DFT results

Si(100)-(2×1), with one NH2 and one H on each dimer, and every NH2 on the same side of the row, recoil ejection of NH2 from the surface, COM kick to NH2 along the outward normal, 1 N-Si bond to slab, group's N at depth 0.61 Å from topmost atom, A_cell = 1.18 nm², T = 0 K by r²SCAN (remark: this method missed its lab check on differences between elements' cohesive energies) -> frozen-atom removal energy (to take neutral NH2 far away with every atom frozen) 3.86 eV